HfSn2S6 (C2/m), atomically thin sheet, 2L
functional: LDA
E_vac − E_VBM: 6.69 eV

ordered Hf0.5Ti0.5O2 (I4_1md), (1 1 0) surface, thickness t = 9.4 Å
functional: PBEsol
E_vac − E_VBM: 7.61 eV

Si (elemental silicon), (1 1 1) surface, 6.3 Å film with H-terminated surfaces
functional: HSE06
E_vac − E_VBM: 5.31 eV

Hg2GeO4 (Fddd), atomically thin sheet, 1 layer thick
functional: PBE+D3(BJ)
E_vac − E_VBM: 6.84 eV

ordered Na0.5Li0.5Cl (P4/mmm), (1 1 0) surface, thickness t = 8.1 Å
functional: r²SCAN
E_vac − E_VBM: 7.06 eV

Mg3P2 (P-3m1), (11-20) surface, 10.3 Å film
functional: PBEsol
E_vac − E_VBM: 4.40 eV

WMoS2Se2 (Pm), atomically thin sheet, 2L
functional: LDA
E_vac − E_VBM: 5.44 eV

ordered AlP0.6As0.4 (Imm2), (1 0 0) surface, thickness t = 5.9 Å
functional: r²SCAN
E_vac − E_VBM: 5.69 eV